With r²SCAN+rVV10, we obtain for plumbic oxide (space group Pnma) a rigidity modulus of 34.8 GPa and a Young's modulus (Y) of 85.6 GPa.

Calculations on β-cristobalite silicon(IV) oxide (space group Fd-3m) with r2SCAN yield a rigidity modulus of 57.7 GPa and a Young's modulus (Y) of 154 GPa. As measured, SiO2 (amorphous, glass) has a shear modulus of 31 GPa. As measured, SiO2 (amorphous, silica glass) has a Young's modulus of 76 GPa.